Simulation summary

W4S3Se5 in Cm, no. 8, Cm chemical order, 40% hetero-pairs by GFN1-xTB (tight binding) => volume 18.0 Å³ per atom
CaBaSi4 in C2221, no. 20, ε_biax = +2.25% in the (010) plane, all other strains zero by GGA-PBEsol => mean distance to the nearest neighbour 2.676 Å, shortest distance from Ba to its first shell of neighbours 3.280 Å, longest distance from Ba to its first shell of neighbours 4.070 Å
W3GeSi5 in Fmm2, at 10 GPa by GGA-PBEsol (remark: doubtful) => density of states within about 0.2 eV of the Fermi level 0.086 states/eV per atom
MnPtCo6 in P4/mmm by GGA-PBEsol (remark: not the ground state) => lattice constant a 5.028 Å, lattice constant c 3.526 Å, density 11.24 g/cm³, mean distance to the nearest neighbour 2.470 Å, shortest distance from Mn to its first shell of neighbours 2.468 Å, longest distance from Mn to its first shell of neighbours 2.514 Å